Calculated properties

| Compound | Space group | Functional | Remark | Result |
|---|---|---|---|---|
| Na$_3$Cu(CO$_3$)(PO$_4$) | P2$_1$/m | DFT-HSE06 | - | computed band gap E$_{g}$ 4.08 eV |
| CuRu$_{2}$Sc$_{3}$ | Cmmm, #65 | DFT-r2SCAN | - | PDOS(E$_{F}$) of scandium 3d orbitals per eV per atom of Sc 0.38; PDOS(E$_{F}$) of ruthenium 4d orbitals per eV per atom of Ru 0.24; PDOS(E$_{F}$) of copper 3d orbitals per eV per atom of Cu 0.11 |
| RuVTa$_{2}$ | Fm$\bar{3}$m, #225 | r2SCAN+SOC | - | total spin magnetisation (μ₀M_spin) 0.15 T |
| Sn$_{2}$Au$_{4}$CuSr | R$\bar{3}$m, #166 | DFT-r2SCAN | - | plasma frequency ω$_{p}$ 4.93 eV; √⟨v_F²⟩ 8.81 ×10⁵ m/s; product of electrical resistivity ρ and carrier mean free path λ 18.7 ×10⁻¹⁶ Ω m²; smallest intraband plasma frequency 1.74 eV; maximum Drude plasma frequency 5.91 eV; ρ$_{0λ}$ along the best axis 13.2 ×10⁻¹⁶ Ω m² |
| ZnCo$_{2}$Sc$_{2}$ | C2/c, #15 | DFT-r2SCAN | metallic, and in good metals electrons carry most of the heat | Pugh's ductility index (B/G) 2.88; speed of longitudinal sound waves 5.06 km/s; transverse elastic wave velocity v$_{t}$ 2.46 km/s; average acoustic velocity 2.77 km/s; θ$_{Debye}$ 329 K; glass limit of κ$_{lat}$ 0.89 W/mK |
| CsV2O4(IO3)3 | Ima2 | DFT-r2SCAN | - | occupation n_5p per Cs atom 6.0; centroid of the occupied Cs 5p PDOS (E$_{VBM}$ = 0) -5.93 eV; occupation n_3d per V atom 2.9; centroid of the occupied V 3d PDOS (E$_{VBM}$ = 0) -3.63 eV; occupation n_5p per I atom 2.2; centroid of the occupied I 5p PDOS (E$_{VBM}$ = 0) -5.25 eV |
| C$_{35}$H$_{33}$NO$_{4}$S | P1, #1 | r2SCAN+rVV10 shifted to the HSE06 gap | - | static index of refraction (electronic only) 1.74; electronic part of the relative permittivity (ε$_{el}$) 3.03; real part of the complex refractive index at 589 nm 1.78; birefringence in the long-wavelength limit 0.130; birefringence Δn at 589 nm 0.145; ν$_{d}$ 25 |
| gadolinium scandium oxide (GdScO$_{3}$) | R$\bar{3}$c, #167 | DFT-r2SCAN | - | maximum sphere-projected spin moment 6.84 Bohr magnetons |
| La4Mg3Pd | P4/mmm | DFT-r2SCAN | - | imaginary part of the interband dielectric function at 0.5 eV 41; imaginary part of the interband dielectric function at 0.75 eV 53; imaginary part of the interband dielectric function at 1 eV 31; imaginary part of the interband dielectric function at 1.25 eV 28; imaginary part of the interband dielectric function at 1.5 eV 23; imaginary part of the interband dielectric function at 2 eV 16 |
| Zn$_{2}$Pt$_{3}$Rh$_{3}$ | Pmmm, #47 | DFT-r2SCAN | - | occupation n_4d per Rh atom 8.4; E$_{F}$-referenced center of mass of the occupied Rh 4d partial DOS -2.44 eV; occupation n_5d per Pt atom 9.0; E$_{F}$-referenced center of mass of the occupied Pt 5d partial DOS -3.54 eV; occupation n_3d per Zn atom 10; E$_{F}$-referenced center of mass of the occupied Zn 3d partial DOS -7.19 eV |
| Ni$_{5}$Mo | P$\bar{6}$2m, #189 | DFT-r2SCAN | - | C$_{11}$ 383 GPa; C$_{12}$ 200 GPa; C$_{13}$ 166 GPa; C$_{33}$ 355 GPa; C$_{44}$ 58.9 GPa |
| Cs2CuPuI6 | C2/m | r2SCAN+U | - | E$_{form}$ -1.36 eV per atom |
| PbGeB$_{2}$O$_{6}$ | R$\bar{3}$, #148 | DFT-r2SCAN | - | electric field gradient V$_{zz}$ at Pb -13.0 ×10²¹ V/m²; quadrupole asymmetry parameter for lead 0.00; electric field gradient V$_{zz}$ at Ge 1.07 ×10²¹ V/m²; quadrupole asymmetry parameter for germanium 0.00; absolute value of the nuclear quadrupole coupling constant of germanium 5.08 MHz; highest nuclear quadrupole resonance frequency of germanium 0.846 MHz |
| LuCu2O4 | C2/c | DFT-r2SCAN | - | magnetic moment 0.00 μB/atom |
| europium indium arsenide (EuIn$_2$As$_2$) | P6$_3$/mmc, #194 | r2SCAN+rVV10 | - | lightness (L*) 68; a* (CIELAB colour) -2; b* value -7; CIELAB chroma 7 |
| AlRuNiZr | F$\bar{4}$3m, #216 | DFT-r2SCAN | - | unscreened Drude plasma frequency ħω_p 4.00 eV; lowest plasmon energy 15.76 eV; fraction of incident sunlight absorbed by an opaque specimen 49 %; visible light transmittance of a 10 nm film 28 %; mean imaginary part of the interband dielectric function from 800 to 2500 nm 27 |
| ordered ZrTiSb$_{0.5}$As$_{0.5}$ | I4mm, #107 | DFT-r2SCAN | - | optical reflectivity R at 450 nm 48 %; optical reflectivity R at 550 nm 50 %; optical reflectivity R at 633 nm 51 %; optical reflectivity R at 650 nm 52 % |
| A15 AlMo$_{3}$ | Pm$\bar{3}$n, #223 | DFT-r2SCAN | - | optical reflectivity R at 450 nm 56 %; optical reflectivity R at 550 nm 60 %; optical reflectivity R at 633 nm 59 %; optical reflectivity R at 650 nm 59 % |
| TiLu$_{2}$O$_{5}$ | C2/c, #15 | DFT-r2SCAN | - | distance between the nearest titanium and oxygen atoms 1.94 Å; distance between the nearest lutetium and oxygen atoms 2.12 Å |
| Ga$_{3}$Co$_{4}$Sc | P4/mmm, #123 | DFT-r2SCAN | - | Re(ε) at 633 nm 8.0; ε$_{2}$ at 633 nm 20 |
| delafossite ScAgO$_{2}$ | R$\bar{3}$m, #166 | DFT-r2SCAN | - | ⟨V$_{Bader}$⟩(Ag) 20.2 Å^3; ⟨V$_{Bader}$⟩(Sc) 8.4 Å^3; ⟨V$_{Bader}$⟩(O) 13.3 Å^3 |
| Ra$_{3}$Te$_{2}$Se | P$\bar{3}$m1, #164 | r2SCAN+rVV10 | - | E_above_hull 10 meV per atom; energy of cohesion 4.19 eV per atom; ρ$_{calc}$ 6.33 g cm⁻³; SOC-corrected formation energy -2.067 eV per atom |
| PuAg$_{2}$Cs$_{2}$Se$_{4}$ | C2/m, #12 | r2SCAN+rVV10 | - | energy offset ΔE to the next same-spin valence band 0.00 eV |
| TaTiB$_{4}$ | Immm, #71 | DFT-r2SCAN | - | computed band gap E$_{g}$ 0.00 eV |
| manganese gallium oxide (MnGa$_{2}$O$_{4}$) | Imma, #74 | r2SCAN+U | - | magnetic moment 0.00 μB/atom |
| Ba$_{2}$Li$_{5}$As$_{3}$ | Cmc2$_{1}$, #36 | DFT-r2SCAN | - | E_above_hull 62 meV per atom; energy of cohesion 3.04 eV per atom; ρ$_{calc}$ 3.73 g cm⁻³ |
| Sc$_{4}$CSeS$_{2}$ | P2/m, #10 | DFT-r2SCAN | - | occupation n_3p per S atom 4.8; E$_{F}$-referenced center of mass of the occupied S 3p partial DOS -4.89 eV |
| Ga$_{5}$Pd$_{5}$Sr$_{2}$ | Pmmm, #47 | DFT-r2SCAN | - | volume 18.6 Å³ per atom |
| C$_{3}$H$_{7}$O$_{2}$N | P$\bar{1}$, #2 | r2SCAN+rVV10 | - | modulus of rigidity (G) 4.9 GPa; E-modulus 12.8 GPa; Poisson's ratio (μ) 0.31; ρ$_{calc}$ 1.31 g cm⁻³; bulk modulus under hydrostatic loading 9.9 GPa; universal elastic anisotropy (A$_{U}$) 5.9 |
| Pd$_{14}$YSb | P4/mmm, #123 | DFT-r2SCAN | - | Pd–Pd nearest-neighbor distance 2.77 Å; distance between the nearest palladium and antimony atoms 2.82 Å; distance between the nearest yttrium and palladium atoms 2.83 Å |
| Ru$_{2}$Ni$_{2}$La$_{3}$P$_{4}$ | P$\bar{3}$m1, #164 | DFT-r2SCAN | - | maximum ρλ over the transport axes 97.1 ×10⁻¹⁶ Ω m² |
| Zn$_{2}$Ba$_{3}$ | P4/mmm, #123 | DFT-r2SCAN | - | magnetisation μ$_{0M}$ 0.002 T; spin polarization at the Fermi level -15 % |